InGaZnO$_4$ in a low-density amorphous state at 5.53 g/cm³, Ga atom (bonded to 4 O at 1.84 to 1.88 Å), non-defective cell, melt-quench realization 5 by LAK on r²SCAN geometries (remark: such values missed their lab check; a learned potential made the glass) => C_Q(⁷¹Ga) 12.6 MHz